Simulation summary

Q: What does LAK on r2SCAN geometries give for an In atom (bonded to 6 O; 3.89 Å from the defect) at interstitial H (charge +1; as a hydroxyl; nearest metals Zn at 2.5 Å, Zn at 2.5 Å, In at 2.8 Å, In at 2.8 Å and Ga at 2.9 Å) in low-density non-crystalline InGaZnO4 (mass density 5.24 g/cm³) (remark: such values missed their lab check, which had only other elements; a learned potential made the glass; includes a lasting rearrangement of the glass)?
A: The ¹¹⁵In C_Q is -218 MHz.